Simulation summary

Compound; Symmetry; Case; Method; Remark; E_f [eV]
trigonal Ag3Pt2Sc3; P31m; neutral nitrogen interstitial, 24-site supercell, all Δμ = 0 relative to the elemental phases; r2SCAN+SOC; doubtful: it includes the strain energy of another functional's geometry; -0.36
hexagonal AlRuU; P-62m; neutral aluminum on the ruthenium site (next to 6 Al and 3 U), 27-site supercell, all Δμ = 0 relative to the elemental phases; r2SCAN meta-GGA; doubtful: it includes the strain energy of another functional's geometry; 1.03
V2RhC; P63/mmc; neutral Rh-on-V antisite, 32-atom cell, from the pure elements; DFT (PBEsol); -; 1.67
cubic GaPdRhMg; F-43m; neutral rhodium vacancy, 32-site supercell, all Δμ = 0 relative to the elemental phases; DFT-LDA; -; 1.08